Relaxed structures from a DFT study of Ga on Mg's site next to N on O's site in MgO (Fm-3m)

They can include metastable forms, forms that only their symmetry keeps from distorting, and reference structures, such as a clean host or a free molecule. Many lattices were held, and may come from another functional. Learned potentials proposed many of the starting structures, and made any amorphous part.

A supercell with the defect (1 Ga, 79 Mg, 1 N and 79 O atoms, charge +1, net moment 1 μB), relaxed in HSE06:
160
Lattice="4.2038 8.4076 -8.4076 8.4076 8.4076 4.2038 8.4076 -8.4076 4.2038" pbc="T T T"
O 8.41 4.199 -6.303
Mg 4.198 6.285 -6.286
O 6.302 6.281 -6.282
Mg 8.417 6.297 -6.298
O 8.406 8.401 -6.305
Mg 6.324 8.365 -6.241
O 8.419 2.09 -4.203
Mg 10.499 2.121 -4.205
Mg 4.204 4.202 -4.202
O 6.308 4.195 -4.197
Mg 8.41 4.203 -4.2
O 10.517 4.201 -4.203
O 4.203 6.311 -4.206
Mg 6.308 6.289 -4.188
O 8.409 6.303 -4.201
Mg 10.51 6.309 -4.203
O 6.297 8.402 -4.2
Mg 8.415 8.405 -4.197
O 10.509 8.408 -4.205
O 8.401 10.507 -4.211
Mg 10.506 10.505 -4.208
O 10.513 12.613 -4.207
Mg 12.606 12.584 -4.203
O 12.601 14.759 -4.199
Mg 6.307 0.001 -2.103
O 8.418 0 -2.114
Mg 10.498 -0.001 -2.085
O 12.602 -0.005 -2.149
O 2.097 2.126 -2.126
Mg 4.212 2.11 -2.11
O 6.31 2.101 -2.102
Mg 8.409 2.104 -2.099
O 10.516 2.099 -2.105
Mg 12.612 2.11 -2.094
O 14.707 2.067 -2.139
O 4.205 4.208 -2.102
Mg 6.309 4.202 -2.099
O 8.412 4.203 -2.1
Mg 10.51 4.207 -2.099
O 12.615 4.197 -2.11
Mg 14.714 4.21 -2.105
O 6.308 6.305 -2.098
Mg 8.41 6.303 -2.103
O 10.511 6.306 -2.1
Mg 12.611 6.309 -2.102
O 14.713 6.306 -2.101
Mg 6.305 8.406 -2.1
O 8.406 8.408 -2.106
Mg 10.511 8.409 -2.108
O 12.61 8.408 -2.101
Mg 14.712 8.407 -2.103
O 16.826 8.407 -2.09
Mg 8.405 10.511 -2.108
O 10.506 10.511 -2.107
Mg 12.611 10.506 -2.103
O 14.716 10.506 -2.099
Mg 10.505 12.611 -2.105
O 12.61 12.613 -2.109
Mg 14.716 12.595 -2.087
Mg 6.309 -2.104 0
O 8.408 -2.1 -0.003
Mg 10.506 -2.101 0
Ga 0.011 -0.001 -0.002
N 2.004 0 0
Mg 4.225 0 0
O 6.308 0 -0.003
Mg 8.407 0 0.002
O 10.516 0 -0.004
Mg 12.605 -0.002 0.026
O 4.202 2.105 -0.007
Mg 6.31 2.104 -0.001
O 8.412 2.102 0
Mg 10.509 2.104 0.003
O 12.615 2.094 -0.008
Mg 14.714 2.1 0.004
Mg 2.12 2.168 -0.042
Mg 4.212 4.212 -0.002
O 6.311 4.206 0.003
Mg 8.41 4.203 0.001
O 10.511 4.211 0.008
Mg 12.611 4.206 0.002
O 14.711 4.198 -0.009
Mg 16.812 4.199 -0.004
Mg 6.307 6.304 0
O 8.413 6.315 0.009
Mg 10.512 6.309 -0.005
O 12.606 6.307 0.004
Mg 14.71 6.305 0
O 16.823 6.315 -0.001
Mg 18.904 6.287 0
Mg 8.402 8.41 -0.027
O 10.501 8.414 -0.005
Mg 12.618 8.41 -0.009
O 14.712 8.407 0
Mg 16.792 8.407 0
O 19.012 8.408 0
Mg 10.51 10.525 -0.017
O 12.611 10.511 -0.004
Mg 14.713 10.508 0.002
Mg 10.527 8.45 2.036
Mg 6.305 -4.201 2.099
O 8.406 -4.204 2.106
Mg 10.51 -4.188 2.086
O 6.307 -2.103 2.102
Mg 8.407 -2.097 2.1
O 10.509 -2.099 2.1
Mg 12.612 -2.102 2.105
Mg 6.309 -0.002 2.103
O 8.409 0 2.1
Mg 10.508 0 2.105
O 12.612 0 2.106
Mg 4.203 2.096 2.095
O 6.305 2.101 2.099
Mg 8.408 2.098 2.101
O 10.512 2.102 2.102
Mg 12.611 2.102 2.104
O 14.711 2.101 2.1
Mg 6.304 4.2 2.099
O 8.413 4.212 2.112
Mg 10.512 4.198 2.105
O 12.607 4.207 2.104
Mg 14.711 4.205 2.1
O 16.813 4.204 2.096
O 6.311 6.31 2.107
Mg 8.409 6.297 2.094
O 10.504 6.342 2.138
Mg 12.611 6.311 2.107
O 14.712 6.307 2.1
Mg 16.812 6.304 2.102
O 18.919 6.309 2.096
O 8.397 8.413 2.148
O 12.608 8.414 2.099
O 8.398 -6.351 4.198
Mg 8.402 -4.176 4.202
O 10.501 -4.198 4.199
O 8.408 -2.098 4.204
Mg 10.51 -2.095 4.203
O 12.613 -2.1 4.207
Mg 8.407 0 4.204
O 10.512 0 4.207
Mg 12.61 0 4.203
O 14.72 0 4.207
O 8.407 2.098 4.203
Mg 10.511 2.095 4.205
O 12.613 2.1 4.206
Mg 14.711 2.104 4.199
O 16.813 2.097 4.203
O 10.503 4.198 4.21
Mg 12.62 4.195 4.206
O 14.715 4.203 4.203
Mg 16.812 4.209 4.198
O 18.915 4.212 4.195
Mg 10.528 6.24 4.246
O 12.61 6.303 4.21
O 12.607 -4.206 6.303
Mg 12.61 -2.103 6.304
Mg 14.702 0.001 6.287
Mg 12.613 2.101 6.305
O 14.717 2.099 6.308
Mg 16.809 2.123 6.284
